Calculated properties

When a neutral platinum monovacancy (V_Pt) (next to 2 Li, 8 Pt and 2 Zn) in Li-Pt-Zn compound LiPt6Zn [P4/mmm] (32 atoms per supercell, pure elements as reference) is calculated with MACE-MPA-0 (machine-learned potential), the ΔE_f is 1.54 eV. When a neutral tin monovacancy (V_Sn) in GeSi2C2Sn [P3m1] (24 atoms per supercell, pure elements as reference) is calculated with r2SCAN, the ΔE_f is 3.79 eV. We ran PET-OMat-S (machine-learned potential) on a neutral Si-on-Ge antisite (site 1 of 5) in SiGe5N8 [Cc] (28-atom cell, from the pure elements) and found that its ΔE_f is -2.29 eV. When a neutral S-on-Te antisite in SnMgSTe [R3m] (28-atom cell, from the pure elements) is calculated with rev-vdW-DF2, the ΔE_f is -0.72 eV.